- Ca-Ga compound CaGa2 (space group No. 194), r2SCAN-relaxed structure: LAK + Boltzmann transport with a constant mean free path (remark: the same calculation in r2SCAN missed its lab check; the mean Hall coefficient's sign depends on the scattering that is assumed) ordinary weak-field Hall coefficient at 295 K (negative if electron-like) (field along a) 0.039 ×10⁻¹⁰ m³/C, ordinary weak-field Hall coefficient at 295 K (negative if electron-like) (field along c) -15.3 ×10⁻¹⁰ m³/C, ordinary weak-field Hall coefficient at 295 K (negative if electron-like) (averaged over directions) -5.08 ×10⁻¹⁰ m³/C
- CsCl-type ruthenium aluminide: RPBE + Boltzmann transport with electron-phonon scattering (remark: the same calculation in r2SCAN missed its lab check on Hall coefficients for a constant mean free path) ordinary weak-field Hall coefficient at 295 K (negative if electron-like) 1.40 ×10⁻¹⁰ m³/C, phonon-limited Hall mobility at 295 K 19 cm²/(V s)
- lutetium rhodium boride (LuRh4B4) (space group No. 137), r2SCAN-relaxed structure: LAK + Boltzmann transport with a constant mean free path (remark: the same calculation in r2SCAN missed its lab check) ordinary weak-field Hall coefficient at 295 K (negative if electron-like) (field along a) -0.673 ×10⁻¹⁰ m³/C, ordinary weak-field Hall coefficient at 295 K (negative if electron-like) (field along c) -2.66 ×10⁻¹⁰ m³/C, ordinary weak-field Hall coefficient at 295 K (negative if electron-like) (averaged over directions) -1.33 ×10⁻¹⁰ m³/C
- MoZn7 (space group Fm-3m), r2SCAN structure: HSE06 + Boltzmann transport with a constant relaxation time (remark: the same calculation in r2SCAN missed its lab check on Hall coefficients for a constant mean free path) ordinary weak-field Hall coefficient at 295 K (negative if electron-like) -5.08 ×10⁻¹⁰ m³/C
- La-Zn compound LaZn5 (space group No. 191), r2SCAN-relaxed structure: HSE06 + Boltzmann transport with a constant mean free path (remark: the same calculation in r2SCAN missed its lab check) ordinary weak-field Hall coefficient at 295 K (negative if electron-like) (field along a) 0.870 ×10⁻¹⁰ m³/C, ordinary weak-field Hall coefficient at 295 K (negative if electron-like) (field along c) 7.62 ×10⁻¹⁰ m³/C, ordinary weak-field Hall coefficient at 295 K (negative if electron-like) (averaged over directions) 3.12 ×10⁻¹⁰ m³/C
- barium niobium oxide (BaNb7O9) (space group No. 123), r2SCAN-relaxed structure: HSE06 + Boltzmann transport with a constant mean free path (remark: the same calculation in r2SCAN missed its lab check; so anisotropic that a polycrystal's value can lie far from the mean) ordinary weak-field Hall coefficient at 295 K (negative if electron-like) (field along a) 2.92 ×10⁻¹⁰ m³/C, ordinary weak-field Hall coefficient at 295 K (negative if electron-like) (field along c) -8.05 ×10⁻¹⁰ m³/C, ordinary weak-field Hall coefficient at 295 K (negative if electron-like) (averaged over directions) -0.737 ×10⁻¹⁰ m³/C
- zirconium lead silicide (Zr5Pb3Si) (space group No. 193), r2SCAN-relaxed structure: r2SCAN with spin–orbit coupling + Boltzmann transport with a constant relaxation time (remark: the same calculation in r2SCAN missed its lab check on Hall coefficients for a constant mean free path; the mean Hall coefficient's sign depends on the scattering that is assumed) ordinary weak-field Hall coefficient at 295 K (negative if electron-like) (field along a) -1.03 ×10⁻¹⁰ m³/C, ordinary weak-field Hall coefficient at 295 K (negative if electron-like) (field along c) 3.52 ×10⁻¹⁰ m³/C, ordinary weak-field Hall coefficient at 295 K (negative if electron-like) (averaged over directions) 0.488 ×10⁻¹⁰ m³/C
- BrMo3S3 (space group No. 148), r2SCAN-relaxed structure: HSE06 + Boltzmann transport with a constant relaxation time (remark: the same calculation in r2SCAN missed its lab check on Hall coefficients for a constant mean free path; a component's sign depends on the scattering that is assumed) ordinary weak-field Hall coefficient at 295 K (negative if electron-like) (field along a) 6.79 ×10⁻¹⁰ m³/C, ordinary weak-field Hall coefficient at 295 K (negative if electron-like) (field along c) 8.27 ×10⁻¹⁰ m³/C, ordinary weak-field Hall coefficient at 295 K (negative if electron-like) (averaged over directions) 7.29 ×10⁻¹⁰ m³/C